{"formula": "Cl6LiNaSn2", "sg": "R3, rhombohedral", "xc": "DFT (LDA)", "harmonic mean of the directional hole effective masses [m_e]": 1.670}
{"formula": "Ir3Y2Zn", "sg": "R-3m, rhombohedral", "xc": "DFT-PBEsol", "near-Fermi-level density of states (DOS, window half-width ≈ 0.2 eV) [states/eV per atom]": 0.685, "Voigt–Reuss–Hill shear modulus [GPa]": 66.10, "E_VRH [GPa]": 176.4, "elastic stiffness c11 [GPa]": 295.2, "elastic stiffness c12 [GPa]": 129.0, "elastic stiffness c13 [GPa]": 115.9}
{"formula": "AlMo5PtRu", "sg": "Pmm2, orthorhombic", "xc": "DFT-PBEsol", "K0 [GPa]": 271}
{"formula": "Ag2LaY", "sg": "Fm-3m, cubic", "xc": "r2SCAN+SOC", "atomic volume [Å^3/atom]": 26}